Calculations on a Si atom (bonded to 2 H and 2 N, and to O of the surface) of intact adsorbed SiH2(NHtBu)2 on hydroxylated monoclinic ZrO2(-111), with 4.5 bridging OH per nm² (coverage 0.75 per nm²) with r2SCAN ΔSCF on r2SCAN+rVV10 geometries (remark: not checked against measurements; a bond of the surface opens) yield a core-level Si 2p3/2 binding-energy shift (relative to Si bonded to 2 H and 2 N in gaseous SiH2(NHtBu)2) of -0.38 eV, an initial-state part of the Si 2p3/2 shift (relative to Si bonded to 2 H and 2 N in gaseous SiH2(NHtBu)2) of 1.16 eV and a final-state (screening) part of the Si 2p3/2 shift (relative to Si bonded to 2 H and 2 N in gaseous SiH2(NHtBu)2) of -1.54 eV. With r2SCAN ΔSCF on r2SCAN+rVV10 geometries, we obtain for a Si atom (bonded to 4 F, and to O of the surface) of intact adsorbed SiF4 on pristine anatase TiO₂(101) (coverage 0.86 per nm²) (remark: not checked against measurements; at best metastable, as a reacted form is lower) a Si 2p3/2 XPS peak shift in binding energy, referenced to Si with 4 bonded F neighbours in SiF₄ vapour of -2.67 eV, an initial-state component of the Si 2p3/2 binding energy shift with respect to Si coordinated by 4 F atoms in gaseous SiF₄ of -0.55 eV and a final-state contribution to the Si 2p3/2 core-level shift relative to Si bonded to 4 F in gas-phase SiF₄ of -2.12 eV.